Calculated properties

PBEsol ΔSCF on r2SCAN geometries run on zinc-blende InP (F-43m), complex formed by a nitrogen atom occupying a phosphorus lattice site and a phosphorus vacancy, charge +3, atom: P with 4 In at 2.53 to 2.61 Å, 4.1 Å from the defect (remark: such values missed their lab check, which had only other elements; one k-point can split like atoms by about 0.3 eV) finished: ΔBE(P 2p) vs. defect-free bulk = 0.76 eV